Computed values

At the HSE06 level, Rh₂MnIn (P4/mmm) (++− spin pattern) shows a DOS near EF (about ±0.4 eV) of 0.217 states/eV per atom, a spin polarization P close to the Fermi level of 5.67 %, a largest atomic spin magnetic moment of 4.187 Bohr magnetons and a relative total energy (ferromagnetic start = 0) of 20.55 meV per Mn atom.
According to HSE06, ordered NiAl₀.₅In₀.₅ (Pmma) (shear strain of +2.4% between the [010] and [100] directions) has a DOS near EF (about ±0.4 eV) of 0.323 states/eV per atom, an E_strain of 1.346 meV/atom and a shearing stress of 1.145 GPa.
According to WC, SnPtS2Te2 (Imm2) (+2% uniaxial strain along [010]) has a DOS near EF (about ±0.4 eV) of 0.256 states/eV per atom.
According to LDA, BiS (P-3m1) (remark: doubtful) has a DOS near EF (about ±0.4 eV) of 0.154 states/eV per atom.
At the PBEsol level, NaGe6 (Cmcm) shows a DOS near EF (about ±0.4 eV) of 0.305 states/eV per atom.
According to HSE03, LuScNb₂Si₂ (Ima2) has a DOS near EF (about ±0.4 eV) of 0.626 states/eV per atom.
At the r2SCAN level, La₅YAs₆ (C2/m) shows a DOS near EF (about ±0.4 eV) of 0.084 states/eV per atom.
At the r2SCAN level, SnHg2Zn3Se6 (C2) shows a DOS near EF (about ±0.4 eV) of 0.137 states/eV per atom.
According to PBEsol, CrAl₁₂ (Im-3) (at the lattice parameters of CrPd₁₂) has a DOS near EF (about ±0.4 eV) of 0.382 states/eV per atom.
According to r2SCAN, In₆AlAs₂Bi₅ (Cm) has a DOS near EF (about ±0.4 eV) of 0.069 states/eV per atom.
According to LDA, TiMo₂S₈ (C2/m) (at the lattice parameters of ZrMo₂S₈) has a DOS near EF (about ±0.4 eV) of 0.356 states/eV per atom.
According to PBEsol, TiV₂NbO₈ (P2/m) has a DOS near EF (about ±0.4 eV) of 0.504 states/eV per atom, a spin polarization P close to the Fermi level of 84.56 % and a largest atomic spin magnetic moment of 1.236 Bohr magnetons.
At the PBEsol level, ordered V₃Te₀.₅Se₀.₅ (P3) shows a DOS near EF (about ±0.4 eV) of 0.632 states/eV per atom.
According to r²SCAN+rVV10, ZrNbGaC (P3m1) has a DOS near EF (about ±0.4 eV) of 0.328 states/eV per atom.
According to r2SCAN, HfTa₃Zn₈ (P3m1) (at the lattice parameters of HfZr₃Zn₈) has a DOS near EF (about ±0.4 eV) of 0.709 states/eV per atom.
At the HSE06 level, ordered Hf₀.₅Ti₀.₅ZrO (P1) (at p = 4.5 GPa) shows a DOS near EF (about ±0.4 eV) of 0.240 states/eV per atom.
According to r2SCAN, Zr₂MnIr₂CuAl₂ (Fmm2) (+1.5% equibiaxial strain in (100)) has a DOS near EF (about ±0.4 eV) of 0.391 states/eV per atom, an E_strain of 6.604 meV/atom and a direction-averaged in-plane stress σip (positive for tension) of 4.596 GPa.
At the HSE06 level, Ta₅Mo₃N₈ (Amm2) shows a DOS near EF (about ±0.4 eV) of 0.331 states/eV per atom.
At the r2SCAN level, SrPdFeAs2 (F222) shows a DOS near EF (about ±0.4 eV) of 0.477 states/eV per atom and a largest atomic spin magnetic moment of 2.821 Bohr magnetons.
According to HSE06, Ni₂BC (Cc) has a DOS near EF (about ±0.4 eV) of 0.276 states/eV per atom.
According to SCAN, Pd₇AuIn₄ (P-6m2) has a DOS near EF (about ±0.4 eV) of 0.337 states/eV per atom.
According to PBEsol, Y₂TiMoCSi₂ (P1) has a DOS near EF (about ±0.4 eV) of 0.608 states/eV per atom, a spin polarization P close to the Fermi level of 0.23 %, a largest atomic spin magnetic moment of 0.205 Bohr magnetons and a relative energy taking the Cm atomic ordering with 100% unlike-species pairs as zero of 0.580 meV/atom.
According to LDA, As (Pm-3m) (remark: doubtful) has a DOS near EF (about ±0.4 eV) of 0.293 states/eV per atom.
According to LDA, ScGeTe₄ (Cmc2₁) (at p = 6 GPa) has a DOS near EF (about ±0.4 eV) of 0.394 states/eV per atom.